tetragonal Br₄PbSn (No. 129) was studied in TASK, where its me* equals 0.40 mₑ.
Within GGA-PBEsol, GeSi7 (R3m) (+0.8% biaxial strain in the (0001) plane) is found to have a me* of 0.27 mₑ.
Within GGA-PBE, Sr2MgWO6 (I4/m) (+1.6% uniaxial strain along [001]) is found to have a me* of 1.31 mₑ.
monoclinic cadmium diphosphide (No. 14) was studied in GGA-PBE, where its me* equals 0.21 mₑ.